α-cristobalite SiO₂(101) slab bearing 4.9 single silanols (≡Si-OH) per square nanometer of surface, band of the bend of CH bonded to two C and Hf (the 2nd highest in wavenumber of 6 such; one mode per cell) at the reacting site after the step O-H* + HfCp(NMe2)3 → O-Hf(C5H5)(NMe2)2* + HNMe2, cell area 1.6 nm² by GGA-PBEsol (remark: such values missed their lab check in r2SCAN+rVV10; the product may have lower forms) -> harmonic wavenumber 1234 cm-1
diamond cubic Si (#227), substitutional B impurity complexed with C in an interstitial position (B_{Si}–Cᵢ), charge 0, C2v symmetry, local vibrational mode: the 2nd highest of 4 by HSE06 at r2SCAN's lattice -> harmonic wavenumber (64-site cell, one k-point) 807 cm-1
gaseous ScF3, name: scandium trifluoride by ωB97X-D3(BJ) -> harmonic wavenumber (mode 1 of 6 in ascending order) 95 cm-1, harmonic wavenumber (mode 2 of 6 in ascending order) 162 cm-1, harmonic wavenumber (mode 3 of 6 in ascending order) 165 cm-1, harmonic wavenumber (mode 4 of 6 in ascending order) 626 cm-1, harmonic wavenumber (mode 5 of 6 in ascending order) 721 cm-1, harmonic wavenumber (mode 6 of 6 in ascending order) 722 cm-1
beta-Si3N4 (P63/m), B on Si's site, charge 0, Cs symmetry, local vibrational mode: the highest of 2, in a phonon gap by PBEsol at r2SCAN's lattice (remark: its lab check passed, but had no case like this) -> harmonic wavenumber (84-site cell, one k-point) 815 cm-1
gaseous GeHF2, name: difluorogermyl radical by ωB97X-D3(BJ) -> harmonic wavenumber (mode 1 of 6 in ascending order) 236 cm-1, harmonic wavenumber (mode 2 of 6 in ascending order) 640 cm-1, harmonic wavenumber (mode 3 of 6 in ascending order) 646 cm-1, harmonic wavenumber (mode 4 of 6 in ascending order) 708 cm-1, harmonic wavenumber (mode 5 of 6 in ascending order) 710 cm-1, harmonic wavenumber (mode 6 of 6 in ascending order) 2019 cm-1
HfO₂ (#29), C replacing O complexed with H in an interstitial position (C_{O}–Hᵢ), charge -3, at a 4-fold site of O, C1 symmetry, local vibrational mode: the highest of 4 by RPBE at r2SCAN's lattice -> harmonic wavenumber 1502 cm-1
β-Ga₂O₃ (#12), Ge replacing Ga complexed with H in an interstitial position (Ge_{Ga}–Hᵢ), charge 0, at a 4-fold site of Ga, C1 symmetry, local vibrational mode: the 2nd highest of 3, mainly a stretch of Ga-H by HSE06 at r2SCAN's lattice -> harmonic wavenumber 1381 cm-1
gaseous MoCl2Br⁺, triplet, cation of: bromodichloromolybdenum by ωB97X-D3(BJ) -> harmonic wavenumber (mode 1 of 6 in ascending order) 18 cm-1, harmonic wavenumber (mode 2 of 6 in ascending order) 59 cm-1, harmonic wavenumber (mode 3 of 6 in ascending order) 110 cm-1, harmonic wavenumber (mode 4 of 6 in ascending order) 355 cm-1, harmonic wavenumber (mode 5 of 6 in ascending order) 486 cm-1, harmonic wavenumber (mode 6 of 6 in ascending order) 503 cm-1
gaseous YO(OH)⁺, doublet, cation of: hydroxooxoyttrium by ωB97X-D3(BJ) -> harmonic wavenumber (mode 1 of 6 in ascending order) 130 cm-1, harmonic wavenumber (mode 2 of 6 in ascending order) 420 cm-1, harmonic wavenumber (mode 3 of 6 in ascending order) 487 cm-1, harmonic wavenumber (mode 4 of 6 in ascending order) 624 cm-1, harmonic wavenumber (mode 5 of 6 in ascending order) 746 cm-1, harmonic wavenumber (mode 6 of 6 in ascending order) 3925 cm-1
AlN(10-10), with one NH2 on each top Al and one H on each top N, band of the bend of NH bonded to three Al (the lower in wavenumber of 2 such; 2 modes per cell) at the reacting site before the step N-H* + SiMe3(NMe2) → N-SiMe3* + HNMe2, 0.9 nm² cell by rev-vdW-DF2 -> harmonic wavenumber (intensity-weighted mean) 938 cm-1
2H-MoS₂, H in an interstitial position complexed with H in an interstitial position (Hᵢ–Hᵢ), 2H polytype, at the measured lattice, charge 0, Ci symmetry, local vibrational mode: the highest of 4, mainly a stretch of H-H by r²SCAN -> harmonic wavenumber 4102 cm-1, harmonic wavenumber (D in place of H at both of the defect's H) 2902 cm-1
wurtzite GaN (P63mc), Li on Ga's site next to interstitial Li, charge -1, Cs symmetry, local vibrational mode: the 3rd highest of 9 found about its light atoms, mostly of atoms other than the defect's Li and Li, in a phonon gap by RPBE at r2SCAN's lattice (remark: its lab check passed, but had no case like this; further local modes may be missing) -> harmonic wavenumber 517 cm-1
aqueous CN⁻, singlet; ligand, in any protonation state: cyanide by B3LYP-D4/C-PCM with no outer waters -> harmonic wavenumber 2163 cm-1
hydroxylated α-Al2O3(0001), with 15.3 bridging OH per nm², band of the bend of OH bonded to two Al (the highest in wavenumber of 3 such; one mode per cell) at the reacting site after the step O-H* + SiMe3Cl → O-SiMe3* + HCl, 1.4 nm² cell by GGA-PBEsol (remark: such values missed their lab check in r2SCAN+rVV10; the product may have lower forms) -> harmonic wavenumber 1041 cm-1
bare Co(0001), band of the wag of CH2 bonded to C and S (mixed with the rock of CH3 bonded to C; one mode per cell) at the reacting site after the step EtSH → SEt* + H* (EtSH dissociates at a bond to H), 0.8 nm² cell by GGA-PBEsol (remark: such values missed their lab check in r2SCAN+rVV10; the product may have lower forms) -> harmonic wavenumber 1182 cm-1
gaseous RuOF2, name: difluorooxoruthenium by ωB97X-D3(BJ) -> harmonic wavenumber (mode 1 of 6 in ascending order) 155 cm-1, harmonic wavenumber (mode 2 of 6 in ascending order) 193 cm-1, harmonic wavenumber (mode 3 of 6 in ascending order) 204 cm-1, harmonic wavenumber (mode 4 of 6 in ascending order) 638 cm-1, harmonic wavenumber (mode 5 of 6 in ascending order) 672 cm-1, harmonic wavenumber (mode 6 of 6 in ascending order) 1106 cm-1
Si0.5Ge0.5(100)-(2×1), with one H on each dimer atom, band of the rock of CH3 bonded to Si (mixed with the antisymmetric Si-C stretch of CH3 bonded to Si; the 3rd highest in wavenumber of 3 such; 3 modes per cell) at the reacting site after the step Si-H* + SiMe3(NMe2) → Si-SiMe3* + HNMe2, 1.2 nm² cell by r2SCAN+rVV10 (remark: one random arrangement of the alloy; the product may have lower forms) -> harmonic wavenumber (intensity-weighted mean) 693 cm-1, harmonic wavenumber with D in place of H 544 cm-1
gaseous RuClBr⁺, quartet, cation of: bromochlororuthenium by ωB97X-D3(BJ) -> harmonic wavenumber (mode 1 of 3 in ascending order) 95 cm-1, harmonic wavenumber (mode 2 of 3 in ascending order) 352 cm-1, harmonic wavenumber (mode 3 of 3 in ascending order) 486 cm-1
cubic InP (#216), P on the In site complexed with Si replacing In (P_{In}–Si_{In}), charge +1, Cs symmetry, local vibrational mode: the highest of 10 found about its light atoms, mainly a stretch of P-Si by RPBE at r2SCAN's lattice (remark: the defect has a further local mode, which wasn't calculated; further local modes may be missing) -> harmonic wavenumber (64-site cell, one k-point) 462 cm-1
GaInO₄Zn (#10), F replacing O complexed with N replacing O (F_{O}–N_{O}), Ga and Zn ordered in rows, charge 0, C1 symmetry, local vibrational mode: the only one by RPBE at r2SCAN's lattice (remark: its lab check passed, but had no case like this) -> harmonic wavenumber 748 cm-1
gaseous SeF3, name: selenium trifluoride by ωB97X-D3(BJ) -> harmonic wavenumber (mode 1 of 6 in ascending order) 88 cm-1, harmonic wavenumber (mode 2 of 6 in ascending order) 262 cm-1, harmonic wavenumber (mode 3 of 6 in ascending order) 380 cm-1, harmonic wavenumber (mode 4 of 6 in ascending order) 584 cm-1, harmonic wavenumber (mode 5 of 6 in ascending order) 612 cm-1, harmonic wavenumber (mode 6 of 6 in ascending order) 746 cm-1
4H-CSi, P replacing Si complexed with a native C interstitial (P_{Si}–Cᵢ), 4H polytype, charge 0, Cs symmetry, local vibrational mode: the highest of 4, mainly a stretch of C-C by RPBE at r2SCAN's lattice -> harmonic wavenumber 1444 cm-1
gaseous SiCl2⁻, doublet, anion of: silicon dichloride by ωB97X-D3(BJ) -> harmonic wavenumber (mode 1 of 3 in ascending order) 162 cm-1, harmonic wavenumber (mode 2 of 3 in ascending order) 378 cm-1, harmonic wavenumber (mode 3 of 3 in ascending order) 415 cm-1
hydroxylated MgO(111), with 13.1 bridging OH per nm², band of the symmetric C-H stretch of CH3 bonded to Si (3 modes per cell) at the reacting site after the step O-H* + SiMe3(NMe2) → O-SiMe3* + HNMe2, cell area 0.9 nm² by r2SCAN+rVV10 (remark: such values missed their lab check in r2SCAN+rVV10; the product may have lower forms) -> harmonic wavenumber (intensity-weighted mean) 2992 cm-1, anharmonic wavenumber (Morse estimate) 2863 cm-1, harmonic wavenumber with D in place of H 2150 cm-1
gaseous CoFCl2⁺, quartet, rearranged, cation of: dichlorofluorocobalt by ωB97X-D3(BJ) -> harmonic wavenumber (mode 1 of 6 in ascending order) 37 cm-1, harmonic wavenumber (mode 2 of 6 in ascending order) 82 cm-1, harmonic wavenumber (mode 3 of 6 in ascending order) 93 cm-1, harmonic wavenumber (mode 4 of 6 in ascending order) 216 cm-1, harmonic wavenumber (mode 5 of 6 in ascending order) 566 cm-1, harmonic wavenumber (mode 6 of 6 in ascending order) 752 cm-1
pristine Mo(110) slab, band of the scissor of NH2 bonded to two Mo (one mode per cell) at the reacting site after the step NH3 → NH2* + H* (NH3 dissociates at a bond to H), cell area 1.1 nm² by r2SCAN+rVV10 (remark: such values missed their lab check in r2SCAN+rVV10; the product may have lower forms) -> harmonic wavenumber 1544 cm-1, harmonic wavenumber with D in place of H 1139 cm-1
wurtzite BeO (P63mc), interstitial H, charge +1, C3v symmetry, local vibrational mode: the only one, mainly a stretch of O-H by RPBE at r2SCAN's lattice -> harmonic wavenumber 3769 cm-1
Ge(100)-(2×1) with 0.5 ML OH and 0.5 ML H (one of each on every dimer, OH all on one side of the row), band of the Ge-O stretch of OH bonded to Ge (2 modes per cell) at the reacting site after the step O-H* + SiMe3(NMe2) → O-SiMe3* + HNMe2, cell area 1.3 nm² by GGA-PBEsol (remark: the product may have lower forms) -> harmonic wavenumber (intensity-weighted mean) 642 cm-1
m-O₂Zr, H in an interstitial position complexed with a native O interstitial (Hᵢ–Oᵢ), charge -1, C1 symmetry, local vibrational mode: the 2nd highest of 3, a bend or wag of H across its bond to O by RPBE at r2SCAN's lattice -> harmonic wavenumber 967 cm-1